Computed values

DFT (r2SCAN) run on tetragonal BaMg2Cu3 (P4/mmm) finished: density of electronic states g(E) within roughly 0.2 eV on either side of the Fermi level = 0.487 states/eV per atom
DFT (r2SCAN) run on trigonal IrAgCu2Co4 (P3m1) finished: density of electronic states g(E) within roughly 0.2 eV on either side of the Fermi level = 0.558 states/eV per atom, near-EF spin polarization = -53.00 %, maximum local spin moment = 2.033 μB
DFT (r2SCAN) run on theta-TaN, -3.6% biaxial strain in the (10-10) plane finished: density of electronic states g(E) within roughly 0.2 eV on either side of the Fermi level = 0.026 states/eV per atom, E_strain = 78.98 meV/atom, average in-plane normal stress (+ tensile, − compressive) = -34.78 GPa
DFT (PBEsol) run on YScTi4Co2 (Pm), at 2.5 GPa finished: density of electronic states g(E) within roughly 0.2 eV on either side of the Fermi level = 1.243 states/eV per atom
hybrid DFT (HSE06) run on monoclinic SnReSe4 (C2/m) finished: density of electronic states g(E) within roughly 0.2 eV on either side of the Fermi level = 0.241 states/eV per atom, near-EF spin polarization = 39.71 %, maximum local spin moment = 2.080 μB
r2SCAN+rVV10 run on tetragonal WPd4 (I4/m) (remark: doubtful: the average over energy may be far from the value at the Fermi level itself, and can even change the other way) finished: density of electronic states g(E) within roughly 0.2 eV on either side of the Fermi level = 0.698 states/eV per atom
hybrid DFT (HSE06) run on rhombohedral ScCuAl4Ge2 (R-3m), +2.4% shear strain between [0001] and [11-20] finished: density of electronic states g(E) within roughly 0.2 eV on either side of the Fermi level = 0.152 states/eV per atom, E_strain = 1.984 meV/atom, σ_shear = 1.472 GPa
AM05 run on monoclinic W3Ta2TiAl2 (Pm) finished: density of electronic states g(E) within roughly 0.2 eV on either side of the Fermi level = 1.048 states/eV per atom
optB88-vdW run on orthorhombic Hf2ZrN (Cmmm) finished: density of electronic states g(E) within roughly 0.2 eV on either side of the Fermi level = 0.474 states/eV per atom, mean carrier speed at the Fermi energy = 3.917 10⁵ m/s
LAK run on rhombohedral Zr4VN5 (R-3m) finished: density of electronic states g(E) within roughly 0.2 eV on either side of the Fermi level = 0.447 states/eV per atom
N12 run on monoclinic IrCu3 (C2/m), -1% biaxial strain in the (001) plane finished: density of electronic states g(E) within roughly 0.2 eV on either side of the Fermi level = 0.682 states/eV per atom, mean carrier speed at the Fermi energy = 3.767 10⁵ m/s
DFT (PBEsol) run on orthorhombic NbMnFe (Imma), -1% uniaxial strain along [100] finished: density of electronic states g(E) within roughly 0.2 eV on either side of the Fermi level = 1.268 states/eV per atom, E_strain = 1.135 meV/atom, uniaxial stress (tension positive) = -2.913 GPa
hybrid DFT (HSE06) run on tetragonal Zr2VAu (P4/mmm) finished: density of electronic states g(E) within roughly 0.2 eV on either side of the Fermi level = 0.733 states/eV per atom, mean carrier speed at the Fermi energy = 5.459 10⁵ m/s
DFT-LDA run on A15 Cr3Ir finished: density of electronic states g(E) within roughly 0.2 eV on either side of the Fermi level = 1.432 states/eV per atom
hybrid DFT (HSE06) run on TiNi2Al5 (Cm) finished: density of electronic states g(E) within roughly 0.2 eV on either side of the Fermi level = 0.289 states/eV per atom
DFT (r2SCAN) run on rhombohedral V4Cr (R-3m) finished: density of electronic states g(E) within roughly 0.2 eV on either side of the Fermi level = 1.328 states/eV per atom
hybrid DFT (HSE06) run on trigonal LuCu3P2 (P-3m1) finished: density of electronic states g(E) within roughly 0.2 eV on either side of the Fermi level = 0.030 states/eV per atom, modulus of rigidity (Hill average) = 39.77 GPa, E_VRH = 107.0 GPa, c11 = 223.8 GPa, c12 = 86.44 GPa, c13 = 67.89 GPa
rMS-RPBEl run on orthorhombic Ag2Al (Cmmm), -0.5% uniaxial strain along [010] finished: density of electronic states g(E) within roughly 0.2 eV on either side of the Fermi level = 0.256 states/eV per atom
SCAN run on monoclinic HfZr2TiN2 (Pm) finished: density of electronic states g(E) within roughly 0.2 eV on either side of the Fermi level = 0.443 states/eV per atom
LDA (VWN) run on trigonal Si2Se3 (P-31m), on the lattice of Si2Te3 finished: density of electronic states g(E) within roughly 0.2 eV on either side of the Fermi level = 0.564 states/eV per atom
DFT (r2SCAN) run on hexagonal MnGaO3 (P6_3/mmc) finished: density of electronic states g(E) within roughly 0.2 eV on either side of the Fermi level = 0.236 states/eV per atom, near-EF spin polarization = 100 %, maximum local spin moment = 3.911 μB
PBEsol+SOC run on tetragonal Hf2FeIn (P4/mmm) finished: density of electronic states g(E) within roughly 0.2 eV on either side of the Fermi level = 0.747 states/eV per atom, maximum local spin moment = 0.938 μB, maximum absolute local orbital moment = 0.031 μB
DFT (PBEsol) run on hexagonal Ti3Cu2In3 (P-62m) finished: density of electronic states g(E) within roughly 0.2 eV on either side of the Fermi level = 0.916 states/eV per atom, maximum local spin moment = 0.014 μB
SCAN run on tetragonal VCu (P4/mmm) finished: density of electronic states g(E) within roughly 0.2 eV on either side of the Fermi level = 1.116 states/eV per atom, mean carrier speed at the Fermi energy = 3.832 10⁵ m/s